Simulation summary

Formula	System	Method	Remark	Biaxial strain of the CuInP2S6 layer [%]	Magnitude of the electrostatic potential step across a lone CuInP2S6 layer on this lattice [V]	Biaxial strain of the MoS2 layer [%]
single-layer MoS2 stacked on polar single-layer CuInP2S6	2×2 on 1×1 cells, the polar layer strained to fit	r²SCAN+rVV10	not checked against measurements	4.2	0.505	0.00